Calculated properties

crystal	symmetry	functional	remark	result
MgGe2Se3	No. 71	HSE06 + SOC	-	intrinsic carrier concentration at 600 K 6e+15 cm⁻³; intrinsic carrier concentration at 900 K 2.4e+17 cm⁻³
TlPt2S3	No. 164	r2SCAN + SOC	The undoped crystal's own electrons and holes change the coefficient by 10 μV/K or more up to 10¹⁹ per cm³ at 900 K, and the second set's often at heavier doping and lower temperature too. Those values hang on the gap, and on giving electrons and holes the same relaxation time. r2SCAN usually makes a gap too narrow. HSE06 gives these bands a gap of 1.51 eV	intrinsic carrier concentration at 600 K 9.5e+15 cm⁻³; intrinsic carrier concentration at 900 K 6.5e+17 cm⁻³
half-Heusler ErAuSn	-	DFT-HSE06	-	intrinsic carrier concentration at 300 K 7.1e+17 cm⁻³; intrinsic carrier concentration at 600 K 1.2e+19 cm⁻³; intrinsic carrier concentration at 900 K 3.9e+19 cm⁻³
K2Sn2S5	No. 15	r2SCAN + SOC	-	intrinsic carrier concentration at 900 K 1.7e+15 cm⁻³
SrCaSn2Te4	No. 10	r2SCAN + SOC	-	intrinsic carrier concentration at 600 K 1.8e+14 cm⁻³; intrinsic carrier concentration at 900 K 2.1e+16 cm⁻³
Ba4SbPO	No. 107	HSE06 + SOC	-	intrinsic carrier concentration at 600 K 6.2e+14 cm⁻³; intrinsic carrier concentration at 900 K 4.4e+16 cm⁻³
MoCr2Si6	C222	r2SCAN + SOC	The undoped crystal's own electrons and holes change the coefficient by 10 μV/K or more up to 10¹⁹ per cm³ at 600 K and up to 10²⁰ at 900 K, and the second set's often at heavier doping and lower temperature too. Those values hang on the gap, and on giving electrons and holes the same relaxation time. HSE06 gives these bands a gap of 1.10 eV	intrinsic carrier concentration at 300 K 1.1e+16 cm⁻³; intrinsic carrier concentration at 600 K 2.6e+18 cm⁻³; intrinsic carrier concentration at 900 K 2.7e+19 cm⁻³
Bi2Ge2Te5	No. 160	HSE06 + SOC	-	intrinsic carrier concentration at 300 K 2.1e+19 cm⁻³; intrinsic carrier concentration at 600 K 5.5e+19 cm⁻³; intrinsic carrier concentration at 900 K 1.1e+20 cm⁻³
pyrite-type SiAs2	-	r2SCAN + SOC	The undoped crystal's own electrons and holes change the coefficient by 10 μV/K or more up to 10²¹ per cm³ at 300 K, up to 10²¹ at 600 K and up to 10²¹ at 900 K, and the second set's often at heavier doping and lower temperature too. Those values hang on the overlap, and on giving electrons and holes the same relaxation time. r2SCAN can close a real gap. HSE06 gives these bands no gap	intrinsic carrier concentration at 300 K 8.8e+20 cm⁻³; intrinsic carrier concentration at 600 K 9e+20 cm⁻³; intrinsic carrier concentration at 900 K 9.5e+20 cm⁻³
Ag2SiP2	No. 122	HSE06 + SOC	-	intrinsic carrier concentration at 300 K 2.6e+13 cm⁻³; intrinsic carrier concentration at 600 K 3.1e+16 cm⁻³; intrinsic carrier concentration at 900 K 4.4e+17 cm⁻³
LaAg3Se3	No. 148	HSE06 + SOC	-	intrinsic carrier concentration at 900 K 6.5e+14 cm⁻³
Ag2BiScS4	No. 10	HSE06 + SOC	-	intrinsic carrier concentration at 600 K 4.4e+14 cm⁻³; intrinsic carrier concentration at 900 K 5.2e+16 cm⁻³